- Ti3Fe2Al3 (No. 189): r2SCAN mean spins by Hirshfeld partitioning (Fe) 1.75 μB
- LaMgPtZn2 (Imm2): r2SCAN principal component of the electric field gradient at the platinum site -27.0 ×10²¹ V/m², asymmetry parameter of the electric field gradient at Pt 0.51